Computed values

At the DFT-r2SCAN level, silver substituting for platinum in MgIrPtZn [F-43m, #216] (1 in 8) shows a lattice parameter a of 6.124 Å, an average distance from the dopant site to its 8 nearest neighbors of 2.680 Å and a lattice volume change on a per-atom basis of 0.585 %.
At the DFT-r2SCAN level, fluorine substituting for oxygen in argutite (GeO2) (6.25% F) shows a lattice parameter a of 4.463 Å, a c-axis length of 2.924 Å, an average distance from the dopant site to its 3 nearest neighbors of 2.074 Å and a lattice volume change on a per-atom basis of 3.827 %.
At the DFT-r2SCAN level, copper substituting for palladium (site 1 of 4) in Ti2NbPd8 [P-1, #2] (1 in 24) shows a lattice parameter a of 3.947 Å, a b-axis lattice constant of 6.367 Å, a c-axis length of 7.269 Å, an average distance from the dopant site to its 12 nearest neighbors of 2.783 Å and a lattice volume change on a per-atom basis of -0.500 %.
At the DFT-r2SCAN level, Sc2TeSe [P63/mmc, #194] shows a lattice parameter a of 3.960 Å, a c-axis length of 13.30 Å, a mass density of 5.451 g cm⁻³, a mean nearest-neighbour (NN) spacing of 2.765 Å and a minimum nearest-neighbour distance of 2.696 Å.
At the DFT-PBEsol level, Ca2Cr3O8 [C2/m, #12] shows a lattice parameter a of 10.90 Å, a b-axis lattice constant of 5.901 Å, a c-axis length of 4.943 Å, a mass density of 4.055 g cm⁻³, a mean nearest-neighbour (NN) spacing of 1.936 Å and a conventional unit cell angle β of 110.3 °.
At the DFT-r2SCAN level, Ta5Nb3C8 [R-3m] shows a lattice parameter a of 3.160 Å and a c-axis length of 61.96 Å.
According to DFT-r2SCAN, iridium substituting for ruthenium in L12 NbRu3 (1 in 24) has a lattice parameter a of 3.873 Å, an average distance from the dopant site to its 12 nearest neighbors of 2.745 Å and a lattice volume change on a per-atom basis of 0.081 %.
At the DFT-r2SCAN level, calcium substituting for strontium (next to 6 P and 8 Pd) in Sr2Pd3P3 [Immm, #71] (12.5% Ca) shows a lattice parameter a of 4.187 Å, a b-axis lattice constant of 4.230 Å, a c-axis length of 34.29 Å, an average distance from the dopant site to its 14 nearest neighbors of 3.212 Å and a lattice volume change on a per-atom basis of -0.791 %.
According to DFT-r2SCAN, niobium substituting for hafnium (12-fold site) in Hf6VAs2 [P31m, #157] (1 in 18) has a lattice parameter a of 7.369 Å, a c-axis length of 3.668 Å, an average distance from the dopant site to its 12 nearest neighbors of 2.986 Å and a lattice volume change on a per-atom basis of -0.534 %.
At the DFT-r2SCAN level, Cl substituting for N (site 2 of 2) in IrN2 [P21/c] (1 in 32) shows a lattice parameter a of 4.887 Å, a b-axis lattice constant of 4.918 Å, a c-axis length of 4.918 Å, an average distance from the impurity site to its closest neighbour of 1.956 Å and a lattice volume change on a per-atom basis of 2.717 %.
At the DFT-r2SCAN level, SrAgBi [F-43m, #216] shows a lattice parameter a of 7.157 Å, a mass density of 7.327 g cm⁻³, a mean nearest-neighbour (NN) spacing of 3.099 Å and a mean separation ⟨d⟩ between silver and its 8 closest neighbors of 3.099 Å.
At the DFT-PBEsol level, Ga6Al2As3Sb5 [Pm, #6] shows a lattice parameter a of 10.28 Å, a b-axis lattice constant of 4.219 Å and a c-axis length of 10.30 Å.